With HSE06 on r2SCAN geometries, we obtain for an O atom (bonded to 1 In and 3 Zn; 2.62 Å from the defect) at an O vacancy (charge +2; the missing O was bonded to 2 In and 2 Zn; nearest metals In at 2.1 Å, Zn at 2.6 Å, Zn at 2.6 Å, In at 2.7 Å and Zn at 3.2 Å) in amorphous InZnO_x (In/Zn = 1/3) (remark: such values missed their lab check; a learned potential made the glass; includes a lasting rearrangement of the glass) a C_Q (e²qQ/h) of ¹⁷O of 2.64 MHz.
With LAK on r2SCAN geometries, we obtain for an O atom (bonded to 1 Ga and 2 Zn at 1.80 to 1.95 Å) in low-density amorphous InGaZnO4 (5.53 g/cm³) (sample 5, generated by quenching, no defect introduced) (remark: such values missed their lab check; a learned potential made the glass) a C_Q (e²qQ/h) of ¹⁷O of 4.72 MHz.